Task: estimate the HSE06 result for Pd at an interstitial site (Pd_i) in ordered Mg0.125Zn0.875Se in F-43m, #216 (alloy with an ordered atomic arrangement).
Answer: distance from the Pd atom to its nearest neighbour, Zn (charge +1) 2.65 Å and distance from the Pd atom to its nearest neighbour, Zn (charge 0) 2.50 Å